{"formula": "lead metaniobate", "sg": "C2/m", "xc": "DFT (PBEsol)", "remark": "without LO-TO splitting", "highest phonon wavenumber at q = 0 (without LO–TO splitting) [cm^-1]": 817}
{"formula": "KCuCl2", "sg": "R-3m", "case": "ε_biax = -1% in the (0001) plane", "xc": "SevenNet-l3i5 (machine-learned potential)", "strain energy [meV/atom]": 0.152, "average of the two in-plane principal stresses (tension taken as positive) [GPa]": -0.062}
{"formula": "xenotime yttrium phosphate", "experiment": "density = 4.31 g/cm³, a = 6.885, c = 5.982 Å", "xc": "DFT (r2SCAN)", "density ρ [g/cm^3]": 4.253, "mean nearest-neighbor separation [Å]": 1.670, "lattice parameter along the a axis [Å]": 6.904, "cell parameter along the c axis [Å]": 6.026, "average Y-site bond length (8 nearest neighbors) [Å]": 2.346}
{"formula": "Y2ZrScP2", "sg": "Immm", "case": "ε_biax = +0.8% in the (001) plane", "xc": "PET-OMAD-S (machine-learned potential)", "strain energy [meV/atom]": 1.507, "average of the two in-plane principal stresses (tension taken as positive) [GPa]": 1.475}